Ti-Ta-Fe-Al compound TiTaFe₄Al₂ in #123, (112) face by r2SCAN meta-GGA => surface energy per unit area 2.39 J/m2
Bi₄Sb₃Te in #6, (101̄) face by RPBE => surface energy per unit area 0.15 J/m2
SmPd2Al3 in P6/mmm, (10-10) surface by r2SCAN meta-GGA => surface energy per unit area 1.46 J/m2
LiGe₁₀MoTe₈Se₄ in #8, (001) face by r2SCAN+rVV10 => surface energy per unit area 0.48 J/m2
θ-Ni2Si in P63/mmc, (11-24) surface, no spin by r2SCAN meta-GGA => surface energy per unit area 2.00 J/m2
Ge₂MoO₆ in #14, (101̄) face by r2SCAN+U => surface energy per unit area 1.19 J/m2
Tl2CdGeTe4 in I-42m, (100) surface by r2SCAN+rVV10 => surface energy per unit area 0.32 J/m2
Ca₂MgTe₃ (calcium magnesium telluride) in #194, (101̄2) face by r2SCAN+rVV10 => surface energy per unit area 0.62 J/m2